DFT results

Ni3Pt2 in P-1, (102) surface / r²SCAN / surface energy 1.83 J/m^2
CoZnSb$_{2}$ (cobalt zinc antimonide) in P$\bar{3}$m1, (01$\bar{1}$1) surface plane, spin-unpolarized / r²SCAN / surface energy 0.83 J/m^2
InGa$_{16}$Al$_{15}$As$_{32}$ (indium gallium aluminum arsenide) in I$\bar{4}$2m, (110) surface plane / r²SCAN / surface energy 0.77 J/m^2
CsTlO (cesium thallium oxide) in C2/m, (100) surface plane / r²SCAN / surface energy 0.12 J/m^2
Sr$_{2}$IrTaO$_{6}$ (strontium iridium tantalum oxide) in C2/m, (100) surface plane / r²SCAN / surface energy 1.65 J/m^2
PbCeN in P4/nmm, (103) surface / r²SCAN / surface energy 0.78 J/m^2
D024 Pd$_{3}$Th(0001) surface / r²SCAN / surface energy 1.28 J/m^2
intermetallic ThMn$_{2}$Co$_{3}$(21$\bar{3}$1) surface in P6/mmm / r²SCAN / surface energy 1.82 J/m^2
intermetallic HfVW(211) surface in Imma / r²SCAN / surface energy 2.73 J/m^2
Ca$_{3}$AgO$_{4}$ (calcium silver oxide) in Pm$\bar{3}$m, (110) surface plane / r²SCAN / surface energy 0.99 J/m^2
K3GaS3 in P21/c, (10-2) surface / r²SCAN / surface energy 0.30 J/m^2
CaCu5-type Ni$_{5}$La(30$\bar{3}$1) surface in P6/mmm / r²SCAN / surface energy 1.86 J/m^2
intermetallic ThPt$_{2}$Zn$_{4}$(101) surface in I4/mmm / r²SCAN / surface energy 0.84 J/m^2
As$_{4}$SeS$_{2}$(11$\bar{2}$3) surface in R$\bar{3}$m / r2SCAN+D4 (remark: perhaps lowered by a distortion) / surface energy 0.36 J/m^2
LiCu2S2 in P-3m1, (10-10) surface / r²SCAN / surface energy 0.41 J/m^2
HfVO4 in C2/m, (40-1) surface / r²SCAN / surface energy 1.01 J/m^2
LiCdInSe3 in Cm, (112) surface / r2SCAN+rVV10 / surface energy 0.55 J/m^2
colquiriite-type GaCaLiF$_{6}$(10$\bar{1}$1) surface / r²SCAN / surface energy 0.69 J/m^2
Ta3NbV4O20 in Pm, (001) surface / r²SCAN / surface energy 0.68 J/m^2
mayenite electride (Al$_{7}$Ca$_{6}$O$_{16}$), (100) surface plane / r²SCAN / surface energy 1.06 J/m^2
intermetallic Y$_{2}$Ru$_{5}$Ga$_{9}$(110) surface in I4/mmm / r²SCAN / surface energy 1.61 J/m^2
YAl$_{2}$Si$_{2}$ (yttrium aluminum silicide) in P$\bar{3}$m1, (0001) surface plane / r²SCAN / surface energy 0.88 J/m^2
Zr6PtSb2 in P-62m, (20-21) surface / r²SCAN / surface energy 1.71 J/m^2
NdGaSb2 in I-42d, (116) surface / r²SCAN / surface energy 0.67 J/m^2
NbV$_{3}$C$_{2}$ (niobium vanadium carbide) in Imma, (031) surface plane / r²SCAN / surface energy 2.85 J/m^2
NiNb$_{4}$Se$_{8}$ (nickel niobium selenide) in P6$_{3}$/mmc, (0001) surface plane / r2SCAN+rVV10 / surface energy 0.57 J/m^2
GeC$_{6}$P$_{2}$H$_{18}$Cl$_{4}$(110) surface in P2$_{1}$/c / r2SCAN+rVV10 / surface energy 0.17 J/m^2
CsZnPO4 in Pna21, (100) surface / r2SCAN+rVV10 (remark: perhaps lowered by a distortion) / surface energy 0.60 J/m^2
intermetallic Ba$_{2}$Mg$_{15}$Al$_{2}$(11$\bar{2}$0) surface in R$\bar{3}$m / r2SCAN+rVV10 / surface energy 0.81 J/m^2
BaPt$_{4}$As$_{6}$ (barium platinum arsenide) in C2/c, (110) surface plane / r²SCAN (remark: may be polar) / surface energy 1.11 J/m^2
Zr$_{3}$GaC (zirconium gallium carbide) in Cmcm, (010) surface plane / PBEsol / surface energy 1.92 J/m^2
Ba3AgN in P6_3/mmc, (21-30) slab / r²SCAN (remark: perhaps lowered by a distortion) / surface energy 0.31 J/m^2